Computed values

Task: estimate the DFT (PBEsol) result for orthorhombic YCrFeCoC [Pmmm, orthorhombic].
Answer: net magnetization 0.4 μ_B/atom

Q: What does DFT-LDA give for Fe [Fm-3m] (+1.5% uniaxial strain along [111], other dimensions held) (remark: doubtful)?
A: The net magnetization is 0.0 μ_B/atom.
In experiments on unstrained Fe (Im-3m), the saturation moment per atom is 2.2 μB (bulk).

Q: What does rev-vdW-DF2 give for trigonal HfVZr$_3$S$_{10}$ [P3m1, trigonal]?
A: The net magnetization is 0.1 μ_B/atom.

Task: estimate the r2SCAN-L result for tetragonal Fe$_5$Si$_7$ [I4mm, tetragonal] ((001)-plane biaxial strain: -3%, cell clamped out of plane).
Answer: net magnetization 0.2 μ_B/atom

Q: What does DFT (PBEsol) give for Ti2NbCu6Al3 [P4/mmm] (-1.5% biaxial strain in the (001) plane, other dimensions held)?
A: The net magnetization is 0.1 μ_B/atom.

Q: What does SOGGA11-X give for Ba3NiO4 [R-3c]?
A: The net magnetization is 0.2 μ_B/atom.

Q: What does rSCAN give for Cu2MnSiS3Se [Cm] (at 7.5 GPa)?
A: The net magnetization is 0.6 μ_B/atom.

Task: estimate the r2SCAN meta-GGA result for D03 triiron silicide (-1.2% strain applied along the [001] axis).
Answer: net magnetization 1.7 μ_B/atom
In experiments on unstrained Fe3Si (DO3, Fm-3m), the saturation moment per atom is 1.2 μB (extrapolated to 0 K).

Q: What does r2SCAN meta-GGA give for tetragonal CrFe$_5$Tl$_2$ [I4/mmm, tetragonal] (remark: doubtful)?
A: The net magnetization is 1.3 μ_B/atom.

Task: estimate the DFT-LDA result for MnBr2 [P4/nbm].
Answer: net magnetization 0.0 μ_B/atom

Q: What does LDA+SOC give for rhombohedral MnNi$_2$Al$_4$ [R-3m, rhombohedral]?
A: The net magnetization is 0.2 μ_B/atom.

Task: estimate the AM05 result for rhombohedral Mn$_2$CuC [R-3m, rhombohedral] (keeping the Mn$_2$ZnC lattice).
Answer: net magnetization 1.2 μ_B/atom

Q: What does BEEF-vdW give for tetragonal Lu$_3$Co$_2$Zn [P4/mmm, tetragonal]?
A: The net magnetization is 0.1 μ_B/atom.

Task: estimate the HSE06 hybrid DFT result for Rb2VCl2Br4 [I4/mmm] (spins parallel).
Answer: net magnetization 0.1 μ_B/atom

Task: estimate the HSE06 hybrid DFT result for monoclinic strontium yttrium ruthenate [C2/m, monoclinic].
Answer: net magnetization 0.3 μ_B/atom

Q: What does DFT-LDA give for trigonal Ru$_5$Co$_7$ [P3m1, trigonal]?
A: The net magnetization is 0.7 μ_B/atom.

Q: What does vdW-DF2 give for trigonal Na$_3$Ag$_3$Zn$_2$NiO$_6$ [P31m, trigonal]?
A: The net magnetization is 0.2 μ_B/atom.

Q: What does vdW-DF give for Fe3O4 [Cmcm] (at 15 GPa) (remark: not the ground state)?
A: The net magnetization is 1.6 μ_B/atom.
Experimentally, Fe3O4 (inverse spinel, Fd-3m) at ambient pressure has a saturation moment per atom of 0.57 μB.

Q: What does r2SCAN meta-GGA give for HfFe2Pd9 [P4/mmm] (+1% biaxial strain in the (110) plane)?
A: The net magnetization is 0.7 μ_B/atom.

Q: What does DFT (PBEsol) give for Hf2Co3Ni4 [C2/m] (-2.4% biaxial strain in the (010) plane)?
A: The net magnetization is 0.3 μ_B/atom.

Task: estimate the r2SCAN meta-GGA result for cubic Sr$_2$LuFeO$_6$ [Fm-3m, cubic] ((001)-plane biaxial strain: +2%, cell clamped out of plane) (remark: not the ground state).
Answer: net magnetization 0.3 μ_B/atom

Q: What does DFT (PBEsol) give for tetragonal ordered MnSe$_{0.2}$Te$_{0.8}$ [I-4m2, tetragonal] (keeping the Cd$_5$SeTe$_4$ lattice)?
A: The net magnetization is 2.5 μ_B/atom.

Task: estimate the WC result for orthorhombic Sr$_3$Fe$_2$CuO$_8$ [Pmmm, orthorhombic].
Answer: net magnetization 0.5 μ_B/atom

Task: estimate the mBEEF result for rhombohedral Ba$_2$CoB$_2$O$_6$ [R-3m, rhombohedral].
Answer: net magnetization 0.3 μ_B/atom

Task: estimate the HISS result for tetragonal MnCoZn$_2$ [I4/mmm, tetragonal] (at a pressure of 3 GPa).
Answer: net magnetization 1.5 μ_B/atom

Task: estimate the LDA+U result for orthorhombic lead ferrotantalate [Pmm2, orthorhombic] (remark: not the ground state).
Answer: net magnetization 0.5 μ_B/atom

Q: What does MS-B86bl give for corundum-type V2O3 [R-3c]?
A: The net magnetization is 0.8 μ_B/atom.

Task: estimate the DFT-LDA result for NiAs-type chromous sulfide (keeping the NbS lattice).
Answer: net magnetization 1.3 μ_B/atom

Q: What does MGGAC give for tetragonal FeNi$_9$Zn$_2$ [P4/mmm, tetragonal] (at a pressure of 5 GPa)?
A: The net magnetization is 0.7 μ_B/atom.

Q: What does r2SCAN meta-GGA give for hexagonal CsEuTe$_2$ [P6$_3$/mmc, hexagonal] (-1.2% strain applied along the [0001] axis)?
A: The net magnetization is 1.5 μ_B/atom.

Task: estimate the HSE06+D3(BJ) result for monoclinic H$_2$VO$_3$ [C2/c, monoclinic] ((001)-layered antiferromagnetic order).
Answer: net magnetization 0.0 μ_B/atom

Q: What does DFT (PBEsol) give for orthorhombic Pd$_5$Ni$_4$ [Immm, orthorhombic] (-2% strain applied along the [100] axis)?
A: The net magnetization is 0.5 μ_B/atom.